{"compound": "antiperovskite Sc₃InN", "space_group": "Pm3̄m, cubic", "system": "at p = 4.5 GPa", "method": "HSE06", "theoretical energy band gap [eV]": 0.0}
{"compound": "Co1 Fe1 Ga1", "space_group": "I4mm, tetragonal", "method": "PBEsol+DMFT", "theoretical energy band gap [eV]": 0.0}
{"compound": "Cl6 K1 Mn1 Na1", "space_group": "P312, trigonal", "method": "SCAN+rVV10", "remark": "doubtful", "average electron effective mass [m_e]": 3.63}
{"compound": "In3 S4 Sb1 Te2", "space_group": "Cm, monoclinic", "system": "-0.8% [001] uniaxial strain", "method": "HSE06", "atomic volume [Å^3/atom]": 33}